Simulation summary

r²SCAN predicts that an isolated [110] wire in vacuum, 1.18 nm in diameter, of Os$_2$Al$_3$ (space group I4/mmm, no. 139) (Al$_{21}$Os$_{14}$ per period, 35 atoms in total) has a fractional coordination loss 1 − ⟨Z⟩/Z$_{bulk}$ of the ideal cut (neighbors within 3.2 Å) of 23 % and a fraction of undercoordinated atoms in the ideal bulk-cut structure of 69 %.
r²SCAN gives an isolated [100] wire in vacuum, 0.42 nm in diameter, of Nb$_3$Al (triniobium aluminide) (space group Pm$\bar{3}$n, no. 223) (AlNb$_3$ per period, 4 atoms in total) a fractional coordination loss 1 − ⟨Z⟩/Z$_{bulk}$ of the ideal cut (neighbors within 3.49 Å) of 70 % and a fraction of undercoordinated atoms in the ideal bulk-cut structure of 100 %.
r²SCAN gives an isolated [0001] wire in vacuum, 1.24 nm in diameter, of Pd$_2$Si (palladium silicide) (space group P$\bar{6}$2m, no. 189) (Pd$_{20}$Si$_{10}$ per period, 30 atoms in total) a fractional coordination loss 1 − ⟨Z⟩/Z$_{bulk}$ of the ideal cut (neighbors within 3.06 Å) of 21 % and a fraction of undercoordinated atoms in the ideal bulk-cut structure of 57 %.